Computed values

Compound & Space group & Functional & Shear modulus [GPa] & Young's modulus [GPa] \\
\hline
PtGeTe & P2₁3, #198 & DFT (r2SCAN) & 74 & 185 \\
L10 PtZn & - & DFT (r2SCAN) & 71.9 & 192 \\
LaSc₂N₃ & P-3m1, #164 & DFT (r2SCAN) & 109 & 270 \\
ZrPtBe₂ & Fm-3m, #225 & DFT (r2SCAN) & 75 & 196 \\
MgCu₂Ga & Fm-3m, #225 & DFT (PBE) & 33.1 & 89 \\
ErCoSn & Pnma, #62 & DFT (PBE) & 32.8 & 89 \\
cubic perovskite SrSiO₃ & - & DFT (r2SCAN) & 164 & 397 \\
Zr₂NiZnB₂ & Amm2, #38 & DFT (r2SCAN) & 92 & 234 \\